With r2SCAN, we obtain for Ta5W4Cr (space group P4/mmm) a reflectance at 450 nm of 50 %, a reflectance at 550 nm of 48 %, a reflectance at 633 nm of 52 % and a reflectance at 650 nm of 54 %.
Calculations on trigonal SrFeOsO<sub>6</sub> (space group P312) with r²SCAN+U yield a reflectance at 450 nm of 29 %, a reflectance at 550 nm of 23 %, a reflectance at 633 nm of 20 % and a reflectance at 650 nm of 19 %.
Calculations on BaZn3Ga2 (space group C2/m) with r2SCAN yield a reflectance at 450 nm of 67 %, a reflectance at 550 nm of 61 %, a reflectance at 633 nm of 61 % and a reflectance at 650 nm of 61 %.
Calculations on monoclinic Sr<sub>2</sub>Rh<sub>2</sub>Sb (space group C2/c) with r2SCAN yield a reflectance at 450 nm of 46 %, a reflectance at 550 nm of 49 %, a reflectance at 633 nm of 54 % and a reflectance at 650 nm of 55 %.
Calculations on Ca2YZn4Ge4 (space group Immm) with r2SCAN yield a reflectance at 450 nm of 48 %, a reflectance at 550 nm of 45 %, a reflectance at 633 nm of 43 % and a reflectance at 650 nm of 42 %.
Calculations on trigonal Cu<sub>2</sub>Zn<sub>3</sub> (space group P-3m1) with r2SCAN yield a reflectance at 450 nm of 51 %, a reflectance at 550 nm of 74 %, a reflectance at 633 nm of 80 % and a reflectance at 650 nm of 81 %.
Calculations on monoclinic BaAu<sub>4</sub> (space group C2/m) with r2SCAN yield a reflectance at 450 nm of 49 %, a reflectance at 550 nm of 50 %, a reflectance at 633 nm of 49 % and a reflectance at 650 nm of 48 %.
With r2SCAN, we obtain for MgAlB4 (space group Immm) a reflectance at 450 nm of 31 %, a reflectance at 550 nm of 51 %, a reflectance at 633 nm of 49 % and a reflectance at 650 nm of 52 %.
Calculations on HfTaTe4 (space group P2/m) with r²SCAN+rVV10 yield a reflectance at 450 nm of 27 %, a reflectance at 550 nm of 25 %, a reflectance at 633 nm of 35 % and a reflectance at 650 nm of 38 %.
Calculations on hexagonal La<sub>2</sub>Ni<sub>2</sub>GeP (space group P-6m2) with r2SCAN yield a reflectance at 450 nm of 41 %, a reflectance at 550 nm of 43 %, a reflectance at 633 nm of 44 % and a reflectance at 650 nm of 43 %.
With r2SCAN, we obtain for trigonal TiTa<sub>3</sub>Cr<sub>8</sub> (space group P3m1) a reflectance at 450 nm of 64 %, a reflectance at 550 nm of 62 %, a reflectance at 633 nm of 61 % and a reflectance at 650 nm of 61 %.
Calculations on monoclinic Sc<sub>6</sub>GaSe<sub>3</sub>S<sub>2</sub> (space group C2/m) with r2SCAN yield a reflectance at 450 nm of 29 %, a reflectance at 550 nm of 39 %, a reflectance at 633 nm of 44 % and a reflectance at 650 nm of 45 %.
Calculations on orthorhombic CaRu<sub>2</sub>GeN (space group Cmcm) with r2SCAN yield a reflectance at 450 nm of 50 %, a reflectance at 550 nm of 54 %, a reflectance at 633 nm of 54 % and a reflectance at 650 nm of 54 %.
Calculations on orthorhombic AgBi<sub>3</sub> (space group Imm2) with r²SCAN+rVV10 yield a reflectance at 450 nm of 66 %, a reflectance at 550 nm of 70 %, a reflectance at 633 nm of 69 % and a reflectance at 650 nm of 69 %.
Calculations on monoclinic Ca<sub>2</sub>Pd<sub>2</sub>Al<sub>3</sub> (space group C2/m) with r2SCAN yield a reflectance at 450 nm of 48 %, a reflectance at 550 nm of 52 %, a reflectance at 633 nm of 59 % and a reflectance at 650 nm of 60 %.
With r2SCAN, we obtain for LaNiCu (space group P-6m2) a reflectance at 450 nm of 58 %, a reflectance at 550 nm of 58 %, a reflectance at 633 nm of 58 % and a reflectance at 650 nm of 58 %.
Calculations on tetragonal Ca<sub>2</sub>Ni<sub>4</sub>SnAs<sub>3</sub> (space group P-4m2) with r2SCAN yield a reflectance at 450 nm of 29 %, a reflectance at 550 nm of 42 %, a reflectance at 633 nm of 50 % and a reflectance at 650 nm of 51 %.
With r²SCAN+rVV10, we obtain for tetragonal In<sub>2</sub>Bi (space group I4/mmm) a reflectance at 450 nm of 74 %, a reflectance at 550 nm of 77 %, a reflectance at 633 nm of 78 % and a reflectance at 650 nm of 78 %.
Calculations on orthorhombic Ca<sub>2</sub>CuGe<sub>3</sub> (space group Pmm2) with r2SCAN yield a reflectance at 450 nm of 48 %, a reflectance at 550 nm of 44 %, a reflectance at 633 nm of 39 % and a reflectance at 650 nm of 38 %.
Calculations on RhPdZn2 (space group Fm-3m) with r2SCAN yield a reflectance at 450 nm of 48 %, a reflectance at 550 nm of 56 %, a reflectance at 633 nm of 52 % and a reflectance at 650 nm of 53 %.
Calculations on orthorhombic ZrTiNi (space group Pnma) with r2SCAN yield a reflectance at 450 nm of 52 %, a reflectance at 550 nm of 51 %, a reflectance at 633 nm of 53 % and a reflectance at 650 nm of 53 %.
With r2SCAN, we obtain for tetragonal Y<sub>2</sub>RhAu<sub>3</sub>Al<sub>4</sub> (space group P-4m2) a reflectance at 450 nm of 44 %, a reflectance at 550 nm of 47 %, a reflectance at 633 nm of 57 % and a reflectance at 650 nm of 59 %.
With r2SCAN, we obtain for tetragonal ScRuIrSi<sub>2</sub> (space group I-4m2) a reflectance at 450 nm of 40 %, a reflectance at 550 nm of 48 %, a reflectance at 633 nm of 47 % and a reflectance at 650 nm of 47 %.
Calculations on orthorhombic Y<sub>2</sub>In<sub>3</sub> (space group Fdd2) with r2SCAN yield a reflectance at 450 nm of 48 %, a reflectance at 550 nm of 51 %, a reflectance at 633 nm of 56 % and a reflectance at 650 nm of 55 %.